{"formula": "diamond cubic Si", "sg": "Fd-3m, no. 227", "case": "Se–Sn complex (Se_Si–Sn_Si), charge state +1, total spin 1/2, approximate point group C3v", "xc": "DD-PBE0 on HSE06 geometries", "remark": "probably depends on the cell's size", "total selenium spin population [electrons]": 0.03, "total silicon spin population [electrons]": 0.91, "total tin spin population [electrons]": 0.06}